Simulation summary

Calculations on the reaction O-[C3H9Si]* + Mo(MeCp)(CO)2(NO) → O-Mo(CO)2(NO)* + [C3H9Si]MeCp (Mo(MeCp)(CO)2(NO) = dicarbonyl(methylcyclopentadienyl)(nitrosyl)molybdenum) at a full inhibitor layer of (dimethylamino)trimethylsilane (bound by SiMe3(NMe2) + H* → SiC3H9* + C2H7N; 2.7 per nm²) on a-Al$_2$O$_3$ with an OH site density of 7.2 sites/nm² (1.11 nm² cell) with HSE06-D3(BJ)//r²SCAN+rVV10 (remark: not checked against measurements; one patch of a glass that a learned potential made; the slab has a lower form) yield a ΔE‡ relative to the separated reactants of 2.55 eV, an activation barrier from the adsorbed state of 3.36 eV, an E(adsorbed products) − E(separated reactants) of 1.43 eV and a reaction energy from the separated reactants to the separated products of 2.46 eV.
With r²SCAN-D4//ωB97X-D3(BJ), we obtain for the gas-phase dissociation SnMe3Et → SnMe2Et + CH3 (remark: not checked against measurements) a dissociation energy at 0 K of 2.68 eV.